{"compound": "wurtzite gallium mononitride", "space_group": "P6₃mc", "system": "Al-Be pair (Al_Ga–Be_Ga), charge state 0, Cs symmetry", "method": "r2SCAN", "mean distance from Be to 3 N neighbours (for the defect's Be) [Å]": 1.723, "mean distance from Al to 4 N neighbours (for the defect's Al) [Å]": 1.888, "net spin moment [μB]": 1}